Simulation summary

| crystal | space group | case | method | remark | result |
|---|---|---|---|---|---|
| Rb2BiIO6 | Fm-3m | on the lattice of K2BiIO6 | HSE06 | doubtful: two programs disagree under PBEsol | theoretical Eg 2.39 eV |
| Al3P2As | #119 | (001) biaxial strain, ε = +1% | LDA | - | atomic volume 21.0 Å^3/atom |
| LaCuGaAl2 | Imm2 | on the lattice of LaPdGaAl2 | r2SCAN | - | electron-phonon coupling strength λ 0.391; electron mean free path at 300 K 10.57 nm |
| V2TiW3C6 | #156 | - | optPBE-vdW | - | DOS near EF (about ±0.4 eV) 0.520 states/eV per atom |
| PbSeS | #46 | - | r2SCAN | doubtful: the cell and its end members may not have kept one structure | E_mix (ref. PbSe2 and PbS2, both I4/mcm) 14.23 meV atom⁻¹ |
| AlLuMgO4 | #74 | +1% strain applied along the [010] axis | r2SCAN | without LO-TO splitting | highest-frequency Γ mode without LO–TO splitting 674 cm⁻¹ |
| Sn4CuPd2 | #166 | (10-10) biaxial strain, ε = +1.6% | MACE-MPA-0 (machine-learned potential) | - | ΔE vs. the undeformed cell 2.395 meV atom⁻¹; mean in-plane stress (negative in compression) 1.132 GPa |
| Zn4Au4Y2CaSr | #12 | (001) biaxial strain, ε = -2.4% | MACE-MPA-0 (machine-learned potential) | - | atomic volume 22.3 Å^3/atom |
| TiCu3 | Pm-3m | - | PBEsol | - | softest optical mode frequency at q = 0 (negative if unstable) 139.6 cm⁻¹ |
| ZrPt2S2Se4 | Cm | - | PET-OMAD-S+D3(BJ) (machine-learned potential) | - | formation energy from the elements -0.74 eV/atom |
| SnZn2SeS3 | #8 | - | SG4 | - | formation energy from the elements -0.53 eV/atom |
| TaHf3CN3 | #71 | - | RPA@r²SCAN | - | formation energy from the elements -1.47 eV/atom |
| Zn2SeTe | #156 | - | r2SCAN | - | electron band mass 0.13 m₀ |
| Cu2SiO3 | #36 | - | r²SCAN+D3(BJ) | without LO-TO splitting | highest-frequency Γ mode without LO–TO splitting 1179 cm⁻¹ |
| FeMgF6 | #148 | (0001) biaxial strain, ε = +2.4% | r²SCAN+rVV10 | - | magnetic moment per atom 0.50 μ_B/atom |
| carbon dioxide | #167 | - | HSE06+D3(BJ) | - | theoretical smallest direct gap 8.500 eV |